HSE predicts that substitutional O adjacent to substitutional Sn (O_C–Sn_C) in C (Fd-3m) (charge -1, spin 1/2, about C1 symmetry, nucleus: C with 3 C at 1.48 to 1.54 Å and 1 Sn at 2.22 Å, 2.97 Å from the atom with the most spin) has an isotropic ¹³C hyperfine coupling a of 25.7 MHz, an axial ¹³C hyperfine coupling b (A∥ = a + 2b) of 4.78 MHz, a net spin on the atom (in its Voronoi cell) of 0.038 electrons, a net s spin on the atom (in its PAW sphere) of 0.004 electrons and a net p spin on the atom (in its PAW sphere) of 0.024 electrons.
PBEsol on HSE06 geometries gives a Cr-for-Si substitution (Cr_Si) in zinc-blende SiC (3C polytype, charge +1, spin 1/2, about D2d symmetry, nucleus: C with 4 Si at 1.88 to 1.90 Å, 4.74 Å from the atom with the most spin, mean of 4 alike) an isotropic ¹³C hyperfine coupling a of -0.45 MHz, an axial ¹³C hyperfine coupling b (A∥ = a + 2b) of -0.35 MHz and a net spin on the atom (in its Voronoi cell) of -0.005 electrons.